Calculations on an O atom (bonded to 1 In and 3 Zn; 3.75 Å from the defect) at an O vacancy (charge 0; the missing O was bonded to 1 In, 1 Ga and 1 Zn; nearest metals Ga at 1.5 Å, In at 1.9 Å, Zn at 3.0 Å, Zn at 3.4 Å and Zn at 3.7 Å) in low-density non-crystalline InGaZnO4 (mass density 5.24 g/cm³) with r2SCAN (remark: not checked against measurements; a learned potential made the glass; with the core hole its sign may differ) yield an O 1s BE shift (initial state only) vs. mean O BE of the defect-free film of 0.10 eV and an O 1s binding energy shift without final-state effects, relative to the same atom in the absence of the defect of 0.00 eV.
With r²SCAN+rVV10, we obtain for a slab model of the orthorhombic Pca21 ZrO2 (110) surface (free-standing, 8 cation layers) (polar axis [001], H2O-covered surfaces (4 H2O/37 Å² each)) (remark: not checked against measurements) an eff. coordination no., cation layer 1 from the surface, avg. of both faces of 6.7, an eff. coordination no., cation layer 2 from the surface, avg. of both faces of 6.5, an eff. coordination no., cation layer 3 from the surface, avg. of both faces of 6.7 and an eff. coordination no., cation layer 4 from the surface, avg. of both faces of 6.7.
Calculations on the dissociation of adsorbed acac into adsorbed CH3C(O)CHC(CH2)O and H on Cu(111) (acac: acetylacetonate) with harmonic transition-state theory on RPBE//rev-vdW-DF2 yield a log10 of the rate constant of the forward reaction in s⁻¹ at 200 °C of -2.9, a log10 of the rate constant of the forward reaction in s⁻¹ at 300 °C of -0.4, a log10 of the rate constant of the forward reaction in s⁻¹ at 400 °C of 1.5 and a log10 of the reverse reaction rate per site in s⁻¹ at unit coverages and 300 °C of 8.2.
Calculations on the gas-phase protolysis Ir(acac)(cod) + HI → Ir(cod)I + Hacac (Hacac: acetylacetone (enol), acac: acetylacetonate, cod: 1,5-cyclooctadiene) with transition-state theory with Eckart tunneling on PBE0-D3(BJ)//ωB97X-D3(BJ) (remark: the same calculation in ωB97M-V missed its lab check on rates) yield a log10 of the high-pressure-limit rate constant (cm³ molecule⁻¹ s⁻¹) at 100 °C of -16.1, a log10 of the high-pressure-limit rate constant (cm³ molecule⁻¹ s⁻¹) at 200 °C of -15.6, a log10 of the high-pressure-limit rate constant (cm³ molecule⁻¹ s⁻¹) at 300 °C of -15.2 and a log10 of the high-pressure-limit rate constant (cm³ molecule⁻¹ s⁻¹) at 400 °C of -15.0.
With LDA, we obtain for polar orthorhombic Hf0.5Zr0.5O2 (space group 29) with cation-site Gd at 6.25% and compensating O vacancies on 1.56% of the O sublattice ((001) film with ε_xx = ε_yy = 0% in the film plane, one Hf15Zr15Gd2O63 SQS supercell, homogeneous reversal, former spacer layers carrying the polarization afterwards and former polar layers acting as spacers) (remark: not checked against measurements) a ferroelectric switching barrier of 45.7 meV per formula unit, a total energy change on polarization reversal with the dopant configuration frozen of 20.3 meV per formula unit and a spontaneous polarization P_s (half the switched charge along c) of 50.9 μC/cm².
With HSE06, we obtain for the W_Si defect in silicon (Si) (remark: spin-orbit coupling matters here, and is left out; less sure for a partly filled d or f shell; a charge may not be stable) an E(0/-1) - E_VBM of 1.08 eV and an E_CBM - E(0/-1) of 0.06 eV.
With harmonic transition-state theory on RPBE//rev-vdW-DF2, we obtain for the carbon-depositing step CHCC(C)CHCHC* → CHCCCHCHC* + C* on the (211) face of iridium (remark: a much lower path may exist) a log10 of the rate constant of the forward reaction in s⁻¹ at 200 °C of -6.5, a log10 of the rate constant of the forward reaction in s⁻¹ at 300 °C of -3.0, a log10 of the rate constant of the forward reaction in s⁻¹ at 400 °C of -0.6 and a log10 of the reverse reaction rate per site in s⁻¹ at unit coverages and 300 °C of -3.5.
Calculations on an O atom (bonded to 1 O at 1.42 Å and 2 Hf at 2.03 to 2.16 Å; bonded to the added O; 0.1 Å into the orthorhombic HfO2 from the interface) at interstitial O (charge 0; 1.3 Å into the amorphous SiO2 from the interface) in a stack of o-HfO2(100)/a-SiO2 heterostructure with HSE06 ΔSCF (remark: atoms' shifts narrowly missed their lab check; one small model of the interface) yield an O 1s core-level shift relative to the same atom in the defect-free structure of 1.55 eV.
With ωB97M-V//ωB97X-D3(BJ), we obtain for gaseous TiCpBr2⁻ (anion of: dibromo(cyclopentadienyl)titanium) a spin multiplicity of the ground state of 3.
Calculations on a single Mo adatom at a close-packed step of Rh(100) with transition-state theory on PBEsol (remark: the same calculation in r2SCAN+rVV10 missed its lab check on barriers) yield an edge-diffusion jump rate per path along the base of the step at 25 °C of 6.5e-05 s⁻¹, an edge-diffusion jump rate per path along the base of the step at 100 °C of 0.16 s⁻¹, an edge-diffusion jump rate per path along the base of the step at 250 °C of 1200 s⁻¹ and an edge-diffusion jump rate per path along the base of the step at 400 °C of 170000 s⁻¹.
Calculations on a shorted capacitor of tetragonal (P4mm) BaTiO3 (001) between RuO2-ended SrRuO3(001) electrodes (17 cation planes thick, ending in BaO, cubic perovskite SrRuO3 strained to fit the film, abrupt single-domain model, with Sr in place of all the outermost cations at its top interface) with RPBE on r²SCAN+rVV10 geometries (remark: not checked against measurements; sensitive to spin; a band edge may be pinned at the Fermi level) yield a difference in average electron barrier height of the two interfaces (polarization up minus down) of -0.03 eV.
Calculations on HfI4 adsorbed on a full inhibitor layer of aniline (bound by aniline + OH* → C6H6N* + H2O; 4.2 per nm²) on a-HfO2 slab with 6.7 surface OH per nm² (A = 1.19 nm² per cell) with optB88-vdW//r²SCAN+rVV10 (remark: not checked against measurements; one patch of a glass that a learned potential made) yield an adsorption energy for molecular (undissociated) adsorption, negative if favourable of -0.73 eV.
With LAK on r²SCAN geometries, we obtain for a Ga atom (bonded to 4 O; 3.70 Å from the defect) at interstitial H (charge -1; as H on metal; nearest metals Ga at 1.7 Å, In at 1.9 Å, In at 3.0 Å, Ga at 3.0 Å and In at 3.2 Å) in amorphous indium gallium zinc oxide with an atomic ratio of In:Ga:Zn = 2:1:2 (remark: such values missed their lab check; a learned potential made the glass; usually not the lowest form at this charge) a ⁷¹Ga quadrupole coupling C_Q (eQV_zz/h) of 20.9 MHz.
Calculations on the gas-phase dissociative ionization e⁻ + MoCp2F → MoCpF + Cp⁺ + 2 e⁻ with r²SCAN-D4//ωB97X-D3(BJ) (remark: not checked against measurements) yield a thermodynamic threshold (T = 0 K) of 11.47 eV.
Calculations on an N vacancy in the near-interface region of Si3N4 on polar-face GaN (5.3 Å deep in a-Si3N4 on N-face GaN (000-1), interface 2, 3 Si neighbours) with r2SCAN (remark: one site in one model; the glass itself may hold the carrier; includes a wider rearrangement of the stack; the defect moves or rebonds away from this site; the same calculation in HSE06 missed its lab check) yield an E_t − E_v (+1/0), GaN of 1.61 eV.
With r²SCAN+rVV10 on rev-vdW-DF2 geometries, we obtain for an ordered monolayer of the phosphonic acid C12H27O3P (R-PO(OH)2 → RPO3H* + H*, R = dodecyl, H* on a surface anion) on bare wurtzite ZnO(10-10) (3.98 molecules per square nanometre, with 2 in the computational cell) (remark: not checked against measurements; a proton has passed between the heads, so the equation gives their average form) an energy change per molecule on reaction of the gas with the uncoated surface (negative if energy is released) of -4.03 eV.
With HSE06//r²SCAN+rVV10, we obtain for the removal of one surface atom as SiF4(g) on α-quartz SiO2(0001) with 9.7 geminal silanols per nm², after adsorbing 5.6 HF per nm² (1.44 nm² cell) (remark: not checked against measurements; an upper bound) a ΔE_removal at the most favorable site found, with any ligands drawn from the surface of 2.73 eV.
With PBEsol ΔSCF on r²SCAN geometries, we obtain for Bi on Si's site in Si2N2O [Cmc21] (charge +1, atom: N with 2 Si at 1.73 Å and 1 Bi at 2.03 Å, 2.0 Å from the defect) (remark: such values missed their lab check; less sure, as charge may have moved towards the hole) a N 1s binding energy shift with respect to the pristine bulk of 0.77 eV.
Calculations on the reaction Mo(CO)6 → Mo(CO)5* + CO* at a full inhibitor layer of pivalic acid (bound by tBuCOOH → C5H9O* + O* + ½ H2; 2.6 per nm²), less one molecule per cell, on bare Mo(110) slab (A = 1.54 nm² per cell) with r²SCAN+rVV10 yield a min of the two reacting Mo-C distances at the TS of 2.42 Å, a longer of the two reacting Mo-C distances at the TS of 2.62 Å and a saddle-point distance d_TS between the reacting Mo atoms of 2.97 Å.
Calculations on anatase TiO2 with 2 In for Ti and 2 F for O in 8 formula units (lowest arrangement found, stress-free, space group P-421m, the ideal anatase cell's axes a ≤ b) with LDA (remark: not checked against measurements) yield a lattice parameter a of 3.773 Å, a lattice parameter b of 3.773 Å, a lattice constant c of 10.148 Å and a formula unit volume V_fu of 36.12 Å3.
Calculations on t-Hf0.5Zr0.5O2:Ga (P42/nmc) with 6.25% Ga on the cation sublattice and 1.56% charge-compensating V_O on the O sublattice (epitaxially strained to the (001) plane of the polar phase at -3% biaxial strain, in its own lowest-energy orientation, single Hf15Zr15Ga2O63 SQS) with LDA (remark: the same calculation in r2SCAN+rVV10 missed its lab check) yield an average low-frequency dielectric constant at constant strain of 35.2, an out-of-plane static k value at fixed strain (4-fold axis perpendicular to the film plane) of 19.0, a smallest principal component of the clamped static dielectric tensor of 18.9, a median principal value of the static relative permittivity tensor, constant strain of 38.7 and a largest eigenvalue of the static dielectric tensor at fixed strain of 48.0.
Calculations on SiHCl2(ads) → SiCl2(ads) + H(ads) on CoSi(100) with mixed Co/Si termination with RPBE//rev-vdW-DF2 (remark: not checked against measurements) yield a surface reaction energy ΔE, each adsorbate in its own cell of 0.26 eV.
Calculations on the gas-phase dissociative electron attachment e⁻ + SiBr(OMe) → Si(OMe) + Br⁻ with PBE0-D3(BJ)//ωB97X-D3(BJ) (remark: not checked against measurements) yield a thermodynamic threshold (T = 0 K) of 0.68 eV.
With HSE06-D3(BJ)//r²SCAN+rVV10, we obtain for the reaction Hf* + F* + CF3COOH(g) → Hf(CF3COO)* + HF(g) at a top Hf atom (originally bonded to 6 F) on HfF4(100) surface (surface area of 1.52 nm² per cell) (remark: not checked against measurements) a reaction energy ΔE for taking up the ligand of -0.09 eV.
With RPBE//r²SCAN+rVV10, we obtain for the reaction Ni* + 2 Cl* + 2 C2H6(g) → Ni vacancy + Ni(C2H5)2(g) + 2 HCl(g) at a top Ni atom (originally bonded to 5 Cl) on NiCl2(10-14) surface (surface area of 1.44 nm² per cell) (remark: r2SCAN+rVV10 missed its lab check on which materials etch; its electronic state is in doubt) an overall ΔE per removed atom of 4.21 eV.
With LDA, we obtain for monoclinic (P21/c) ZrO2 with Co on 6.25% of the cation sites and compensating vacancies on 3.12% of the O sites (stress-free, one quasi-random Zr30Co2O62 cell) (remark: not checked against measurements) a relative energy with respect to the ferroelectric Pca2_1 phase of -44.9 meV per formula unit.
With r²SCAN + Kubo-Greenwood on PBEsol geometries, we obtain for a random distribution of Pt on the Si sublattice of platinum silicide (PtSi) [Pnma] (24% of Si sites, equivalent to 12.0 per 100 total lattice sites, no thermal vibrations, isotropic average) (remark: not checked against measurements; the perfect host distorts too; part may come from the host's own distortion; the lattice partly rebuilt itself on relaxing; a cell changed shape, which a film might not allow) a residual electrical resistivity of 165 uOhm cm and a concentration-normalised residual resistivity of the defects of 14 μΩ cm per % of sites.
Calculations on the process ZnH(g) + e⁻ → Zn(g) + H⁺(g) + 2e⁻ with B2GP-PLYP-D3(BJ)//ωB97X-D3(BJ) (remark: not checked against measurements) yield a thermodynamic threshold (T = 0 K) of 14.39 eV.
Calculations on the reaction HfCp(NMe2)3 → C11H22HfN3* + H* (by C-H scission; HfCp(NMe2)3 = (cyclopentadienyl)tris(dimethylamido)hafnium) at a full inhibitor layer of 2,2,6,6-tetramethyl-3,5-heptanedione (enol) (bound by Hthd → C11H19O2* + ½ H2; 1.3 per nm²) on bare W(110) slab (surface cell area 1.48 nm², p = 10 Pa) with transition-state theory on optB88-vdW//r²SCAN+rVV10 (remark: not checked against measurements; a product has no bond to the surface, and might desorb; assumes that the H is carried off; with estimated vibrations) yield a log10 of the site-normalized net reaction rate in s⁻¹ at 150 °C, with competing channels neglected of -7.9, a log10 of the site-normalized net reaction rate in s⁻¹ at 250 °C, with competing channels neglected of -7.7 and a log10 of the site-normalized net reaction rate in s⁻¹ at 350 °C, with competing channels neglected of -7.6.
With RPBE//rev-vdW-DF2, we obtain for an adlayer of CO on Ru(10-15) (1.35 nm² cell) (remark: a forced packing, past saturation) a ΔE_ads per adsorbate (mean, 17.7 nm^-2, negative = exothermic) of -0.52 eV.
Calculations on the reaction [C2H3O2]* + MoF6 → F* + [C2H3O2]MoF5* at a full inhibitor layer of acetic acid (bound by AcOH + OH* → C2H3O2* + H2O; 5.4 per nm²) on a-Al2O3 slab with 7.2 surface OH per nm² (surface cell area 1.11 nm², p = 10 Pa) with transition-state theory on rev-vdW-DF2//r²SCAN+rVV10 (remark: not checked against measurements; from a constrained structure, not a true saddle; one patch of a glass that a learned potential made; other bonds change too; the constraint may raise the top; the product can fall back, so it assumes a further step that takes 1 s; the reference layer relaxed to a lower form; the slab has a lower form; with estimated vibrations) yield a log10 of the site-normalized net reaction rate in s⁻¹ at 250 °C, with competing channels neglected of -28.6, a log10 of the site-normalized net reaction rate in s⁻¹ at 400 °C, with competing channels neglected of -25.4 and a log10 of the site-normalized net reaction rate in s⁻¹ at 550 °C, with competing channels neglected of -23.4.
Calculations on the dissociation AlH2(acac)* → AlH2* + acac* on the Al/Co-terminated CoAl(110) surface (acac: acetylacetonate) with rev-vdW-DF2 (remark: a much lower path may exist) yield an Al-O bond length in the transition state (breaking bond) of 2.01 Å, a magnitude of the imaginary vibrational wavenumber at the saddle point, slab kept rigid of 76 cm⁻¹, a q_Bader(ads) at the TS of -1.10 e and an E_ZPE(TS) − E_ZPE(IS) of -0.09 eV.